Calculated properties

InGaZnO$_4$ (amorphous, low density, 5.24 g/cm³), O atom (bonded to 3 In at 2.03 to 2.09 Å), pristine structure from quench run 6
functional: LAK on r²SCAN geometries
remark: such values missed their lab check; a learned potential made the glass
¹⁷O quadrupole coupling C_Q (eQV_zz/h): 5.18 MHz